{"compound": "TaMoS3Te", "space_group": "P3m1", "system": "+2% biaxial (0001) strain at constant perpendicular cell length", "method": "r²SCAN+D3(BJ)", "mean nearest-neighbour distance [Å]": 2.507, "shortest S–neighbor distance in the first coordination shell [Å]": 2.441, "distance from sulfur to the furthest atom in its first coordination sphere [Å]": 2.459}
{"compound": "NaAlI4", "space_group": "I-4", "system": "in the unit cell of CuAlI4", "method": "DFT-r2SCAN", "mean nearest-neighbour distance [Å]": 2.604, "⟨d⟩ from the Na site to its 4 NNs [Å]": 2.937}